DFT results

Compound & System & Theory & Remark & ¹⁷O C_Q [MHz] \\
\hline
Ga-Zn-O in the amorphous phase (Ga:Zn at. ratio 1:1) & O atom (bonded to 2 Ga and 1 Zn; 3.18 Å from the defect) at an O vacancy (charge +2; the missing O was bonded to 3 Ga; nearest metals Ga at 1.8 Å, Ga at 1.8 Å, Ga at 2.3 Å, Zn at 3.3 Å and Zn at 3.4 Å) & LAK on r2SCAN geometries & such values missed their lab check; a learned potential made the glass; includes a lasting rearrangement of the glass & 4.84 \\
In-Ga-O in the amorphous phase (In:Ga at. ratio 1:2) & O atom (bonded to 1 In and 2 Ga; 2.98 Å from the defect) at interstitial H (charge -1; as H on metal; nearest metals Ga at 1.7 Å, Ga at 1.9 Å, In at 3.3 Å, Ga at 3.4 Å and Ga at 3.4 Å) & HSE06 on r2SCAN geometries & such values missed their lab check; a learned potential made the glass; usually not the lowest form at this charge & -3.93 \\
Ga-Zn-O in the amorphous phase (Ga:Zn at. ratio 5:1) & O atom (bonded to 2 Ga and 1 Zn; 3.06 Å from the defect) at interstitial H (charge +1; as a hydroxyl; nearest metals Ga at 2.4 Å, Ga at 2.5 Å, Ga at 2.7 Å, Ga at 3.1 Å and Ga at 3.4 Å) & LAK on r2SCAN geometries & such values missed their lab check; a learned potential made the glass; includes a lasting rearrangement of the glass & 5.03 \\
In-Zn-O in the amorphous phase (In:Zn at. ratio 2:1) & O atom (bonded to 3 In and 1 Zn; 3.17 Å from the defect) at an O vacancy holding one H (charge -1; as H on metal; the missing O was bonded to 2 In and 2 Zn; nearest metals Zn at 2.1 Å, Zn at 2.2 Å, In at 2.5 Å, In at 2.5 Å and In at 3.2 Å) & LAK on r2SCAN geometries & such values missed their lab check; a learned potential made the glass; the structure isn't a minimum in HSE06; it may ionize in a larger cell; metals trap two of the electrons, and in HSE06 such forms are almost never as stable as charge +1; includes a lasting rearrangement of the glass & 2.08 \\
amorphous In-Ga-Zn oxide (In:Ga:Zn = 2:3:1) & O atom (bonded to 3 In and 1 Ga; 3.71 Å from the defect) at interstitial H (charge -1; as a hydroxyl; nearest metals Zn at 2.4 Å, Ga at 2.6 Å, In at 2.7 Å, In at 2.8 Å and Ga at 3.0 Å) & HSE06 on r2SCAN geometries & such values missed their lab check; a learned potential made the glass; it may ionize in a larger cell; metals trap two of the electrons, and in HSE06 such forms are almost never as stable as charge +1; the sign means little, as η is near 1 & 3.23 \\
In-Ga-O in the amorphous phase (In:Ga at. ratio 1:5) & O atom (bonded to 3 Ga; 2.87 Å from the defect) at an O vacancy (charge +2; the missing O was bonded to 3 Ga; nearest metals Ga at 2.2 Å, Ga at 2.6 Å, Ga at 2.9 Å, Ga at 3.1 Å and Ga at 3.1 Å) & LAK on r2SCAN geometries & such values missed their lab check; a learned potential made the glass & 4.61 \\
In-Zn-O in the amorphous phase (In:Zn at. ratio 1:2) & O atom (bonded to 2 In and 1 Zn at 1.91 to 2.10 Å), pristine, quenched model 5 & r2SCAN with semicore states & such values missed their lab check; a learned potential made the glass & 4.84 \\
In-Ga-O in the amorphous phase (In:Ga at. ratio 1:1) & O atom (bonded to 3 In and 1 Ga; 3.33 Å from the defect) at an O vacancy with one H 3.2 Å away (charge -1; as H on metal; the missing O was bonded to 3 In and 1 Ga; the metals nearest to the vacant site are Ga at 1.7 Å, In at 1.8 Å, In at 2.5 Å, Ga at 3.6 Å and Ga at 3.7 Å) & HSE06 on r2SCAN geometries & such values missed their lab check; a learned potential made the glass; metals trap two of the electrons, and in HSE06 such forms are almost never as stable as charge +1 & -1.42 \\